Computed values

1. Zn3Se2Te(100) slab (space group I-4m2), film 6.1 angstroms in thickness: DFT (r2SCAN) surface energy γ 0.40 J m-2
2. scandium gallium oxide (Sc3GaO) (space group P6_3/mmc), (10-10)-oriented surface, film 5.3 angstroms in thickness: r2SCAN+rVV10 surface energy γ 1.47 J m-2